crystal & case & theory & remark & result \\
\hline
the reaction HCOOH* → COOH* + H* on Ir(111) precovered with 7.8 CO per nm² & 1.03 nm² cell & r2SCAN+rVV10//rev-vdW-DF2 & the same calculation in rev-vdW-DF2 missed its lab check on clean surfaces' barriers; the layer rearranges into a higher form than its reference, and a lower one may exist; the saddle is mainly another motion than the bond's breaking & activation barrier from the adsorbed reactant 0.77 eV; reverse activation barrier from the separately adsorbed products 1.21 eV; energy of the transition state less that on the clean surface, both relative to the gas 0.28 eV \\
the reaction Ru(CH3)Cp(CO)2* → Ru(cyclo[CCHCHCHCH])(CH3)(CO)2* + H* on Ru(0001) precovered with 7.5 CO per nm² & 1.59 nm² cell & r2SCAN+rVV10//rev-vdW-DF2 & the same calculation in rev-vdW-DF2 missed its lab check on clean surfaces' barriers & activation barrier from the adsorbed reactant 0.67 eV; energy of the transition state relative to the gas-phase reactant -2.30 eV; energy of the transition state less that on the clean surface, both relative to the gas 0.85 eV \\
reaction Rh(C2H4)2(acac)* → Rh(CH3C(O)CHC(CH2)O)(C2H4)2* + H* on Rh(111) precovered with 5.1 C2H5 per nm² & 1.57 nm² cell, acac: acetylacetonate & rev-vdW-DF2 & this method missed its lab check on clean surfaces' barriers; the barrier may be too high, as the path starts above the reactants' lowest state & activation barrier from the adsorbed reactant 1.45 eV; energy of the transition state relative to the gas-phase reactant 0.76 eV \\
CH$_2$CH(CH$_2$)NH$_2$_ads → CH$_2$CH(CH$_2$)NH_ads + H_ads on aluminum-terminated NiAl(100) & - & RPBE//rev-vdW-DF2 & - & activation barrier from the adsorbed reactant 1.32 eV \\
the reaction Mo(acac)3* → Mo(CH3C(O)CC(CH3)O)(acac)2* + H* on Mo(110) precovered with 11.4 Si per nm² & 1.75 nm² cell, acac: acetylacetonate & r2SCAN+rVV10//rev-vdW-DF2 & the same calculation in rev-vdW-DF2 missed its lab check on clean surfaces' barriers & activation barrier from the adsorbed reactant 0.88 eV; energy of the transition state relative to the gas-phase reactant -1.19 eV \\